Simulation summary

| formula | symmetry | functional | result |
|---|---|---|---|
| C15H9BrN2O | P-1 | r2SCAN+rVV10 | band gap pressure coefficient -120 meV/GPa; theoretical slope of Eg versus the natural logarithm of volume 1.36 eV; theoretical derivative of the smallest direct gap with respect to ln V 1.12 eV; bulk modulus of elasticity 11.3 GPa |
| HgAl2Te3Se | P1, triclinic | r2SCAN+rVV10 | V/N 30.6 A^3/atom |
| CaNiF5 | C2/c, monoclinic | HSE06 | theoretical min. direct gap 3.64 eV |
| AuInGa | P4/nmm | r2SCAN | Au 5d partial density of states at the Fermi level per eV per Au atom 0.071; In 5s partial density of states at the Fermi level per eV per In atom 0.072; In 5p partial density of states at the Fermi level per eV per In atom 0.30; Ga 4s partial density of states at the Fermi level per eV per Ga atom 0.088; Ga 4p partial density of states at the Fermi level per eV per Ga atom 0.29 |
| KCuRhF6 | Imma, orthorhombic | r2SCAN+U | number of 3p electrons per potassium atom in filled states 6.0; band center ε_3p − E_VBM of occupied K states -12.64 eV; number of 3d electrons per copper atom in filled states 9.1; band center ε_3d − E_VBM of occupied Cu states -3.96 eV; number of 4d electrons per rhodium atom in filled states 7.1; band center ε_4d − E_VBM of occupied Rh states -1.95 eV |
| Fe2HfF8 | I-42m, tetragonal | r2SCAN+U | Curie–Weiss temperature -21 K |
| Au3InGe | P21/m, monoclinic | r2SCAN | closest Au–Ge contact distance 2.54 Å; closest Au–In contact distance 2.88 Å |
| CsLi2CeCl6 | R-3 | r2SCAN+U | modulus of the lithium nuclear quadrupole coupling e²Qq/h 0.0048 MHz; Li NQR frequency ν_NQR (highest line) 0.0024 MHz; principal EFG component Vzz at the Cl site 1.04 ×10²¹ V/m²; EFG asymmetry (Cl) 0.71; modulus of the chlorine nuclear quadrupole coupling e²Qq/h 2.06 MHz; Cl NQR frequency ν_NQR (highest line) 1.11 MHz |
| ZrZnGe | P4/nmm, tetragonal | r2SCAN | product of resistivity and electron mean free path along the least favourable axis 28.6 ×10⁻¹⁶ Ω m² |
| La2ZnPtO6 | P21/c | r2SCAN shifted to the HSE06 gap | energy at which direct absorption first reaches 1 per micrometre 3.81 eV; theoretical optical absorption onset relative to Eg 0.46 eV; energy at which direct absorption first reaches 10 per micrometre 4.09 eV; direct optical absorption coefficient α at λ = 589 nm 0.00 per μm; photovoltaic efficiency limit of a 0.5 μm film from direct optical transitions 0.5 % |
| ZrCo2SiB | I4mm, tetragonal | r2SCAN | ħω_p (intraband, unscreened) 4.43 eV; smallest principal value of unscreened ħω_p 3.70 eV; energy of the lowest plasmon mode 18.56 eV; plasmonic figure of merit −ε′/ε″ at 633 nm 0.11; solar absorptivity of the opaque material 44 %; daylight transmission at 10 nm thickness 30 % |
| Zr5GeSb3 | P63/mcm, hexagonal | r2SCAN | volume-normalised absorption cross-section of a small spherical particle in water over 400–700 nm 16 μm²/μm³; volume-normalised absorption cross-section of a small spherical particle in water over 700–1350 nm 4.3 μm²/μm³ |
| Ca3Cu11 | Immm, orthorhombic | r2SCAN | L* value 82; CIE a* 5; b* coordinate in CIELAB colour space 4; chroma in the CIE L*a*b* colour space 6 |
| NbRuPd | Cmcm, orthorhombic | r2SCAN | reflectivity (450 nm) 62 %; reflectivity (550 nm) 62 %; reflectivity (633 nm) 60 %; reflectivity (650 nm) 60 % |
| RbNaMoS4 | P21/m, monoclinic | r2SCAN+rVV10 | hole eff. mass (b direction) 0.67 mₑ; hole effective mass at 8° from the a axis 3.5 mₑ; effective hole mass along a direction tilted 8° from the normal to the a–b plane 15 mₑ |
| CsMg4Pb2 | R-3m, rhombohedral | r2SCAN | product of resistivity and electron mean free path along the least favourable axis 360 ×10⁻¹⁶ Ω m² |
| Ba2CuAs2 | C2/m, monoclinic | r2SCAN+rVV10 | principal EFG component Vzz at the Cu site 8.76 ×10²¹ V/m²; EFG asymmetry (Cu) 0.26; modulus of the copper nuclear quadrupole coupling e²Qq/h 46.6 MHz; Cu NQR frequency ν_NQR (highest line) 23.6 MHz |
| La2RhSi | P21/m, monoclinic | r2SCAN | elastic stiffness C11 118 GPa; elastic stiffness C12 54.0 GPa; elastic stiffness C13 65.1 GPa; elastic stiffness C22 103 GPa; elastic stiffness C23 44.1 GPa; elastic stiffness C33 96.2 GPa |
| ErPt4In | F-43m, cubic | r2SCAN | elastic stiffness C11 237 GPa; elastic stiffness C12 156 GPa; elastic stiffness C44 79.5 GPa |
| LaSnB12 | Fm-3m, cubic | r2SCAN | heat of formation -0.20 eV per atom |
| PtSi3As2 | P1, triclinic | r2SCAN | electron effective mass along a direction 12° from [1−1−1] 0.12 mₑ; electron effective mass along a direction 13° from [1−11] 0.30 mₑ; electron effective mass along a direction 9° from [110] 1.3 mₑ |
| La8Sn3Bi3 | C2, monoclinic | r2SCAN+rVV10 | elastic stiffness C44 23.0 GPa; elastic stiffness C55 34.1 GPa; elastic stiffness C66 22.8 GPa; elastic stiffness C15 0.3 GPa; elastic stiffness C25 -1.4 GPa; elastic stiffness C35 -0.2 GPa |
| La4CoBi2 | I4/mmm, tetragonal | r2SCAN+rVV10 | magnetisation μ0M 0.014 T; Fermi-level spin polarization 11 % |
| BaAg2SiTeS3 | Cm, monoclinic | r2SCAN+rVV10 | mean net atomic charge of Ag from Bader analysis 0.33 e; mean net atomic charge of Ba from Bader analysis 1.50 e; mean net atomic charge of Si from Bader analysis 2.37 e; mean net atomic charge of Te from Bader analysis -0.73 e; mean net atomic charge of S from Bader analysis -1.27 e |